With HSE06 hybrid DFT, we obtain for the La–Cu complex (La_Hf–Cu_i) in monoclinic hafnium oxide in No. 14 (total magnetic moment 1 μB for q = +1 and 0 μB for q = 0) (remark: one vibration describes it poorly; the host also self-traps holes; such values missed their lab check) a PL FWHM (0 K, hole capture, initial charge 0) of 0.46 eV.

Calculations on Mo incorporated on the Si sublattice (Mo_Si) in 3C-silicon carbide (total magnetic moment 1 μB for q = +1 and 2 μB for q = 0) with HSE06 hybrid DFT (remark: such values missed their lab check) yield an emission FWHM at 0 K for electron capture in charge state +1 of 0.40 eV and a PL FWHM (0 K, hole capture, initial charge 0) of 0.40 eV.